{"compound": "Ga5Zn2Ag4", "space_group": "C2/m", "method": "r2SCAN", "resistivity times mean free path along worst axis [×10⁻¹⁶ Ω m²]": 13.5}
{"compound": "TiCrGe", "space_group": "Pnma", "method": "r2SCAN", "resistivity times mean free path along worst axis [×10⁻¹⁶ Ω m²]": 98.5}
{"compound": "Ga2Ru2BaC", "space_group": "P4/mmm", "method": "r2SCAN", "resistivity times mean free path along worst axis [×10⁻¹⁶ Ω m²]": 26.2}
{"compound": "Fe9Ta2Hf", "space_group": "R-3m", "method": "r2SCAN", "resistivity times mean free path along worst axis [×10⁻¹⁶ Ω m²]": 28.4, "spin polarisation of current [%]": -8}